Computed values

[B3LYP-D4/C-PCM] first intermediate in HBr-induced In–As bond rupture in water for an InCl₂(H₂O)–AsH₂ cluster representing InAs, 3 further explicit waters, etchant at 1 mol/L, its parts already together, a path on which the metal first binds the new group; at this point: with the bond whole and a new group other than water on the metal: In-As distance (bond to the leaving group) = 2.600 Å, In-Br distance (new bond) = 2.601 Å, angle between the new bond and the bond to the leaving group = 124 degrees
[rev-vdW-DF2//r2SCAN+rVV10] Si(OEt)4 adsorbed on hydroxylated monoclinic HfO2(-111), with 2.3 terminal OH, 2.3 bridging OH and 2.3 H2O per nm², coverage 0.76 per nm², intact (remark: not checked against measurements): adsorption energy (negative if bound) = -1.09 eV
[r2SCAN+rVV10] a shorted capacitor of polar (Pca21) Hf0.5Zr0.5O2 (001) between Mo(110) electrodes, 8 cation planes thick, ordered alloy, bcc Mo strained to fit the film, abrupt single-domain model, polarization counted from cubic fluorite, with 1/2 O removed and 1/2 N added for each outermost cation at its top interface, polarized toward the top interface, planes counted from the interface that the polarization points away from (remark: not checked against measurements): density of states at the Fermi level in cation plane 7 = 0.012 per eV per cation, density of states at the Fermi level in cation plane 8 = 0.16 per eV per cation
[r2SCAN+rVV10] Ne/SiO₂ (one atom on a pristine free-standing hexagonal bilayer), at the TS for diffusion through the layer: harmonic wavenumber of the guest with the sheet held still (highest mode) = 227 cm-1, harmonic wavenumber of the guest with the sheet held still (2nd highest mode) = 195 cm-1
[optB88-vdW//rev-vdW-DF2] CH₃O/CoSi₂(111) (Si-terminated) (remark: the same calculation in rev-vdW-DF2 missed its lab check): formation energy (against CH4(g), H2O(g) and H2(g)) = 0.20 eV
[harmonic transition-state theory on r2SCAN+rVV10//rev-vdW-DF2] reaction Mo(CH3NCH2)(N(CH3)2)3* → Mo(N(CH3)2)3* + CH3NCH2* on Mo/N-terminated β-Mo2N(001) (remark: the same calculation in rev-vdW-DF2 missed its lab check on barriers): log10 of the forward rate constant in s⁻¹ (200 °C) = 7.5, log10 of the forward rate constant in s⁻¹ (300 °C) = 8.4, log10 of the forward rate constant in s⁻¹ (400 °C) = 9.1, log10 of the backward rate constant in s⁻¹ (300 °C, per site at unit coverages) = -5.0
[LC-ωPBE-D3(BJ)/SMD//B3LYP-D4] Si–O bond cleavage in Si(OSiH₃)F₂-OSiH₃ (SiO₂ cluster model) by two HF molecules in aqueous solution, 3 additional explicit water molecules, 1 M preassociated etchant, associative pathway (remark: this method missed its lab check; the change with temperature is unreliable): log10 of the Eyring rate per bond in s⁻¹ (80 °C, 1 mol/L of preassociated etchant) = 3.0
[HISS] oxygen vacancy (V_O) in amorphous indium gallium zinc oxide with In:Ga:Zn = 1:3:2, simulation cell of 168 atoms, sample ID 2 (remark: a learned potential made the glass; not checked against measurements): long-range migration barrier from the deepest site (charge +2) = 2.21 eV